Computed values

- Ru2NiAl3 in P-3m1: optB88-vdW (remark: without LO-TO splitting) highest zone-center phonon 339 cm-1
- SnSi7 in No. 38, ε_[001] = +1.5%, uniaxial: GFN1-xTB (tight binding) volume 23.1 Å³/atom
- Li2LaInO4 in I-42m: MACE-MPA-0 (machine-learned potential) formation energy -2.37 eV/atom
- W2Nb3C5 in No. 187: DFT (PBEsol) bulk modulus 330 GPa